Simulation summary

MgHf2In (P4/mmm)
functional: BLYP
remark: doubtful: it includes the strain energy of another functional's geometry
formation energy per atom: -0.01 eV atom⁻¹

Cu2AlInBr8 (C2), 1 + 1 superlattice
functional: PET-OMAD-S (machine-learned potential)
atomic volume: 29.8 Å^3/atom